Task: estimate the r2SCAN result for AlGa2 in P4/mmm.
Answer: unscreened plasma energy of free electrons 10.63 eV, least unscreened plasma energy over polarisations 10.02 eV, lowest plasmon 14.21 eV, plasmonic quality −ε1/ε2 at 633 nm 1.8, sunlight absorbed by an opaque piece 15 % and daylight through a 10 nm film 16 %

Task: estimate the r²SCAN+rVV10 result for UBrCl2 in Cmcm.
Answer: hole mass (along c) 33 m_e and hole mass (along b) 35 m_e